First-principles data

Ga2Zr (Cmmm) by r2SCAN meta-GGA → 300 K resistivity of 8-nm-wide square nanowires calculated with the r²SCAN functional 30.0 uOhm cm
HgEr (Pm-3m) by r2SCAN meta-GGA → 300 K resistivity of 8-nm-wide square nanowires calculated with the r²SCAN functional 39.6 uOhm cm